Computed values

Compound & Symmetry & System & Method & Remark & Result \\
\hline
HfTi3O8 & Cm & under +2.25% shear between [100] and [010] & GGA-PBE & - & calculated band gap 2.89 eV \\
WMoO6 & P4mm & - & PW91 & doubtful: the gap is so narrow that the bands may be crossed or inverted & calculated smallest direct gap 0.081 eV \\
Fe9PtPd2 & Cmmm & +3.6% shear strain between [100] and [010] & PET-OMat-S (machine-learned potential) & - & energy relative to the unstrained cell 0.306 meV/atom; shear stress 0.425 GPa \\
VW2NbS8 & Pmm2 & -0.8% (010) biaxial strain & PBE+D3(BJ) & - & net moment 0.09 μB/atom \\
Zn2GeTe3 & P3m1 & - & LDA & without LO-TO splitting & top optical phonon 201 cm-1 \\
Sc4SeS5 & - & 2D slab & rev-vdW-DF2 & doubtful & electron affinity 5.40 eV \\
In2TeS & Ima2 & -1.2% biaxial strain in the (001) plane & GGA-PBEsol & - & volume 27.3 Å³/atom \\
Ag2CuHgAs2S6 & P1 & - & GGA-PBEsol & - & volume 19.9 Å³/atom \\